First-principles data

| Crystal | Symmetry | System | Functional | Remark | Result |
|---|---|---|---|---|---|
| HfIr2In | I4/mmm | (100) surface, 6.4 Å film | DFT-HSE06 | - | electron work function 4.24 eV |
| CaRu$_{2}$P$_{2}$ | I4/mmm | calcium-site potassium, 1 out of 5 | DFT-r2SCAN | - | lattice constant a 4.044 Å; c-axis length 10.22 Å; average bond length at the dopant site (16 nearest neighbors) 3.252 Å; change in average atomic volume 3.611 % |
| Li$_{2}$PdBr$_{6}$ | P-31m | neutral bromine-on-lithium antisite, 27-atom host supercell, chemical potentials taken from the elemental phases | DFT (LDA) | doubtful: it includes the strain energy of another functional's geometry | defect formation energy 4.46 eV |
| Sn$_{3}$Ge$_{3}$Se$_{5}$Te | P1 | neutral tin-on-germanium antisite (next to 6 Se), 36-atom supercell | DFT-PBEsol | - | calculated energy of the lowest unoccupied state relative to the highest occupied state 0.114 eV |
| ZrV$_{2}$Ga$_{4}$ | I4/mmm | - | DFT-HSE06 | - | E$_{f}$ -0.49 eV per atom |
| Te$_{4}$O$_{9}$ | R-3 | tellurium-site manganese (4-fold site), 1 out of 8 | HLE17 | - | total spin moment per cell 3 μ_B; maximum spin magnetic moment on a single atom 3.053 μ_B |
| AuAl(100) surface | I4/mcm | 13.1 Å thick film | r²SCAN+SOC | - | DOS near E$_{F}$ (about ±0.2 eV) 0.266 states/eV per atom |
| PdTa$_{2}$S$_{4}$Se$_{2}$ | C2/m | - | r²SCAN+D3(BJ) | - | E$_{f}$ -0.96 eV per atom |
| Sr$_{2}$MgGa$_{3}$Al$_{4}$ | C222 | gallium-site lithium (5-fold site), 1 out of 9 | DFT-r2SCAN | - | substitution energy 0.94 eV |
| PtNi$_{6}$ | R-3 | - | EAM (force field) | - | bulk modulus 198 GPa |
| Zr$_{2}$BN(001) surface | Cmcm | 12.7 Å thick film | MACE-MPA-0 (machine-learned potential) | - | specific surface energy 2.45 J/m² |
| ZnCd5Se3Te2S | Pm | - | M06-SX | - | calculated band gap 1.38 eV |
| RuPt$_{2}$Au(11-20) surface | R-3m | 6.9 Å thick film | DFT-PBEsol | - | DOS near E$_{F}$ (about ±0.2 eV) 1.443 states/eV per atom |
| ScAsTe | Pnma | (010) surface, 7.8 Å film | MS1 | - | ionization potential 4.68 eV |
| NbB | I4$_{1}$/amd | - | DFT-r2SCAN | - | DOS near E$_{F}$ (about ±0.4 eV) 0.257 states/eV per atom |
| Na$_{2}$Cu$_{2}$ZrS$_{4}$(001) surface | C2/m | 19.5 Å thick film | vdW-DF-cx | - | ionization potential 2.83 eV |